With r2SCAN+U shifted to the HSE06 gap, we obtain for CrMnO6Ti (space group #102) a refractive index at long wavelengths of 2.79, an electronic permittivity of 7.77, a refractive index at 589 nm of 3.26, a birefringence at long wavelengths of 0.050, a birefringence at 589 nm of 0.701 and an onset of direct absorption at 1 per μm of 1.81 eV.
Calculations on IrMgO6Sr3 (space group #167) with r2SCAN shifted to the HSE06 gap yield a refractive index at long wavelengths of 2.33, an electronic permittivity of 5.42, a birefringence at long wavelengths of 0.579, a birefringence at 589 nm of 1.237, an onset of direct absorption at 1 per μm of 1.48 eV and a calculated onset above band gap of 0.11 eV.